compound  space group  system  functional  surface energy [J/m²]
C15 ZrMo2  -  (111) surface plane  DFT (PBE)  2.7
Ni6Co3S8  R-3m  (0001) surface plane, ISPIN = 1  DFT (PBE)  0.7
GeS3Cl  R32  (0001) surface plane  r2SCAN+D4  0.1
RbSiN2H  Pca21  (010) surface  r2SCAN+rVV10  0.2
CsBa2PtAg4  R-3m  (0001) surface plane  DFT (r2SCAN)  0.3
AlGeS  R-3m  (0001) surface plane  r2SCAN+D4  0.1
LiScBi  P4/nmm  (001) surface plane  r2SCAN+rVV10  0.3
RbPd2P2  I4/mmm  (001) surface plane, another cut of the same face  DFT (PBE)  0.5